First-principles data

w-aluminum nitride, defect pair of scandium at the aluminum position and a missing nitrogen atom, charge -2, spin 1/2, about C1 symmetry, nucleus: N with 4 Al at 1.86 to 1.97 Å, 3.53 Å from the atom with the most spin by DD-PBE0 on HSE06 geometries (remark: the sign means little, as η is near 1) → ¹⁴N nuclear quadrupole coupling constant -0.23 MHz